O2 as a molecular interstitial in an amorphous oxide with cation composition Ga:Zn = 5:1 by r²SCAN (remark: a learned potential made the glass; not checked against measurements, and a related check on crystals missed) => s.d. of the 0/-2 charge transition level (CTL) among sites beside voids 0.11 eV, s.d. of the 0/-1 charge transition level (CTL) among sites beside voids 0.23 eV, s.d. of the -1/-2 charge transition level (CTL) among sites beside voids 0.16 eV